First-principles data

1. stack of La-doped HfO2/SiO2 on Si(001), interface 1, the upper (001) face of Si against SiO2: DFT-r2SCAN (remark: one small model of the interface; the same calculation in HSE06 missed its lab check) hole barrier from Si into amorphous SiO$_{2}$ (VBM of Si minus VBM of amorphous SiO$_{2}$) 3.33 eV, conduction band offset (CBO) of amorphous SiO$_{2}$ relative to Si, positive if the amorphous SiO$_{2}$ CBM is higher 2.28 eV
2. stack of SiO2 on Si0.75Ge0.25(001) strained to Si, interface 2: DFT-r2SCAN (remark: one small model of the interface; the alloy is an ordered stand-in; the same calculation in HSE06 missed its lab check) valence-band offset between Si$_{0.75}$Ge$_{0.25}$ and amorphous SiO$_{2}$, positive when the Si$_{0.75}$Ge$_{0.25}$ VBM is higher 3.76 eV, CBO, CBM of a-SiO$_{2}$ minus CBM of Si$_{0.75}$Ge$_{0.25}$ 2.03 eV
3. stack of orthorhombic Hf0.5Zr0.5O2(100) on amorphous SiO2, interface 1: DFT-r2SCAN (remark: one small model of the interface; the same calculation in HSE06 missed its lab check) valence band offset (VBM of orthorhombic Hf0.5Zr0.5O2 less that of amorphous SiO2) 0.47 eV, conduction band offset (CBM of amorphous SiO2 less that of orthorhombic Hf0.5Zr0.5O2) 1.44 eV
4. stack of SiO2 on the polar faces of GaN, interface 1, the Ga face, (0001), of GaN against SiO2: DFT-r2SCAN (remark: one small model of the interface; the same calculation in HSE06 missed its lab check) valence-band offset between GaN and amorphous SiO$_{2}$, positive when the GaN VBM is higher 0.76 eV, CBO, CBM of a-SiO$_{2}$ minus CBM of GaN 3.24 eV
5. stack of amorphous Al2O3 on monolayer WSe2, interface 2: HISS (remark: one small model of the interface; the same calculation in HSE06 missed its lab check) valence band offset (VBM of monolayer WSe2 less that of amorphous Al2O3) 2.79 eV, conduction band offset (CBM of amorphous Al2O3 less that of monolayer WSe2) 1.90 eV
6. layer stack of HfO$_{2}$ on the (001) surface of silicon, interface 2, the lower (001) face of Si against HfO2: DFT-r2SCAN (remark: one small model of the interface; the same calculation in HSE06 missed its lab check) hole barrier from Si into amorphous HfO$_{2}$ (VBM of Si minus VBM of amorphous HfO$_{2}$) 2.34 eV, conduction band offset (CBO) of amorphous HfO$_{2}$ relative to Si, positive if the amorphous HfO$_{2}$ CBM is higher 1.34 eV
7. a-HfO$_{2}$ overlayer on an a-InGa$_{3}$Zn$_{2}$O$_{8}$ underlayer, interface 1: DFT-r2SCAN (remark: one small model of the interface; the same calculation in HSE06 missed its lab check) ΔE$_{V}$, E$_{V}$(a-InGa$_{3}$Zn$_{2}$O$_{8}$) − E$_{V}$(a-HfO$_{2}$) -0.45 eV, conduction-band discontinuity ΔE$_{c}$, amorphous HfO$_{2}$ minus amorphous InGa$_{3}$Zn$_{2}$O$_{8}$ 3.19 eV
8. 1L-ZrS$_{2}$ on polar 1L-Ga$_{2}$Se$_{3}$ (α-In$_{2}$Se$_{3}$ type), 1×1 on 1×1 cells, the polar layer strained to fit, the polar layer's dipole away from ZrS2, which lies on its sixfold side: rev-vdW-DF2 (remark: not checked against measurements) ΔE$_{v}$ (ZrS$_{2}$ edge minus polar-layer edge) -0.730 eV, E$_{V}$ − E$_{vac}$ for ZrS$_{2}$ (E$_{vac}$ taken beneath the polar layer) -5.389 eV, conduction band offset of ZrS$_{2}$ relative to the polar layer -0.560 eV, conduction-band minimum (CBM) energy of ZrS$_{2}$, with the vacuum level below the polar layer set to zero -4.294 eV
9. 1L-HfSe$_{2}$ on polar 1L-In$_{2}$S$_{3}$ (α-In$_{2}$Se$_{3}$ type), 1×1 on 1×1 cells, the polar layer strained to fit, the polar layer's dipole towards HfSe2, which lies on its fourfold side: optB86b-vdW (remark: not checked against measurements) ΔE$_{v}$ (HfSe$_{2}$ edge minus polar-layer edge) -0.228 eV, E$_{V}$ − E$_{vac}$ for HfSe$_{2}$ (E$_{vac}$ taken beneath the polar layer) -7.120 eV, conduction band offset of HfSe$_{2}$ relative to the polar layer -0.922 eV, conduction-band minimum (CBM) energy of HfSe$_{2}$, with the vacuum level below the polar layer set to zero -6.640 eV
10. stack of amorphous HfO2 on amorphous SiO2 (model 2), interface 1: DFT-r2SCAN (remark: one small model of the interface; the same calculation in HSE06 missed its lab check) ΔE$_{V}$, E$_{V}$(a-HfO$_{2}$) − E$_{V}$(a-SiO$_{2}$) 0.83 eV, conduction-band discontinuity ΔE$_{c}$, amorphous SiO$_{2}$ minus amorphous HfO$_{2}$ 1.09 eV
11. a stack of pseudomorphic Si on Si0.75Ge0.25(001), interface 2: TASK (remark: the same calculation in HSE06 missed its lab check) valence band offset (VBM of Si0.75Ge0.25 less that of Si) 0.13 eV
12. stack of HfO2/SiO2 on Si0.75Ge0.25(001) strained to Si, interface 3, the second interface of SiO2 with HfO2: TASK (remark: one small model of the interface; the alloy is an ordered stand-in; the same calculation in HSE06 missed its lab check) ΔE$_{V}$, E$_{V}$(a-SiO$_{2}$) − E$_{V}$(a-HfO$_{2}$) -0.67 eV, conduction-band discontinuity ΔE$_{c}$, amorphous HfO$_{2}$ minus amorphous SiO$_{2}$ -2.51 eV
13. Al$_{2}$O$_{3}$/SiO$_{2}$ bilayer on Si(001), interface 2, the first interface of SiO2 with Al2O3: DFT-HSE06 (remark: one small model of the interface; this method missed its lab check) ΔE$_{V}$, E$_{V}$(a-SiO$_{2}$) − E$_{V}$(a-Al$_{2}$O$_{3}$) -0.44 eV, conduction-band discontinuity ΔE$_{c}$, amorphous Al$_{2}$O$_{3}$ minus amorphous SiO$_{2}$ -1.59 eV
14. 1L-BN on polar 1L-Al$_{2}$Se$_{3}$ (α-In$_{2}$Se$_{3}$ type), √7×√7 on √3×√3 cells, rotated by 11°, the polar layer strained to fit, the polar layer's dipole away from BN, which lies on its sixfold side: rev-vdW-DF2 (remark: not checked against measurements) ΔE$_{v}$ (BN edge minus polar-layer edge) 0.593 eV, E$_{V}$ − E$_{vac}$ for BN (E$_{vac}$ taken beneath the polar layer) -4.483 eV
15. monolayer WS2 on a polar monolayer of α-In2Se3-type Al2Se3, 2×2 on √3×√3 cells, rotated by 30°, the polar layer strained to fit, the polar layer's dipole away from WS2, which lies on its sixfold side: optB86b-vdW (remark: not checked against measurements) ΔE$_{v}$ (WS$_{2}$ edge minus polar-layer edge) 0.494 eV, E$_{V}$ − E$_{vac}$ for WS$_{2}$ (E$_{vac}$ taken beneath the polar layer) -4.032 eV, conduction band offset of WS$_{2}$ relative to the polar layer 0.933 eV, conduction-band minimum (CBM) energy of WS$_{2}$, with the vacuum level below the polar layer set to zero -2.136 eV
16. stack of Al2O3 on In0.5Ga0.5As(110), interface 1, the upper (110) face of In0.5Ga0.5As against Al2O3: DFT-HSE06 (remark: one small model of the interface; the alloy is an ordered stand-in; this method missed its lab check) valence-band offset between In$_{0.5}$Ga$_{0.5}$As and amorphous Al$_{2}$O$_{3}$, positive when the In$_{0.5}$Ga$_{0.5}$As VBM is higher 4.11 eV, CBO, CBM of a-Al$_{2}$O$_{3}$ minus CBM of In$_{0.5}$Ga$_{0.5}$As 0.81 eV